crystal & case & functional & remark & result \\
\hline
layered hexagonal (held flat) AlN with Mg on 4.17% of the cation sites and Ge on 4.17% of the cation sites & stress-free, one quasi-random Al44Mg2Ge2N48 cell & DFT (r2SCAN) & not checked against measurements & unit-cell edge length a 3.302 Å; c-axis lattice parameter 4.163 Å \\
zincblende Zn0.67Mg0.33O with 8.33% Ca cation substitution & stress-free, one quasi-random Zn28Mg16Ca4O48 cell & r2SCAN+rVV10 & not checked against measurements & unit-cell edge length a 4.590 Å \\
(Be, Sn) co-doped layered hexagonal AlN with 16.7% Be and 16.7% Sn on the cation sites, layers held flat & stress-free, one quasi-random Al32Be8Sn8N48 cell & DFT (PBEsol) & not checked against measurements & unit-cell edge length a 3.283 Å; c-axis lattice parameter 4.428 Å \\
Pca2₁ Hf0.5Zr0.5O2 with 3.12% Al on cation sites and 1.56% H on anion sites & stress-free, one quasi-random Zr16Hf15AlO63H cell & hybrid DFT (HSE06) & not checked against measurements & unit-cell edge length a 5.255 Å; b lattice parameter 5.032 Å; c-axis lattice parameter 5.055 Å \\